We ran LDA on RbCsAu4P2 (space group I-4m2) and found that its hole eff. mass (directional harmonic avg.) is 0.171 m_0.
When KNaO (space group No. 160) is calculated with TASK (remark: doubtful), the hole eff. mass (directional harmonic avg.) is 5.227 m_0.